DFT results

formula	symmetry	theory	heat of formation [eV per atom]
CuScAlSe2Te2	C2	PET-MAD-S 1.6 (machine-learned potential)	-0.8